r²SCAN run on HfSn2GeO8 [Cmm2], -3% [100] uniaxial strain finished: hole mass (harmonic mean over directions) = 1.584 m_e
GGA-PBE run on ordered In0.75Ga0.25Te0.5Se0.5, two-dimensional (2D) nanosheet finished: hole mass (harmonic mean over directions) = 0.241 m_e
r²SCAN run on Rb2LiLuCl6 [R-3m] finished: hole mass (harmonic mean over directions) = 1.694 m_e
DFT-LDA run on GeSi2N4 [Cc] (remark: doubtful) finished: hole mass (harmonic mean over directions) = 1.347 m_e
GGA-PBE run on SnO2 [C2221] (remark: doubtful) finished: hole mass (harmonic mean over directions) = 5.694 m_e
GGA-PBEsol run on ordered Hf0.5Zr0.25Ti0.25O2 [Cm] finished: hole mass (harmonic mean over directions) = 2.905 m_e
r²SCAN run on La3YO6 [Pm], (001)-plane biaxial strain: -0.5% (remark: doubtful) finished: hole mass (harmonic mean over directions) = 1.745 m_e
TPSS run on CdMnSSe [P3m1], ferromagnetic configuration finished: hole mass (harmonic mean over directions) = 0.240 m_e, largest spin moment on one atom = 4.375 μB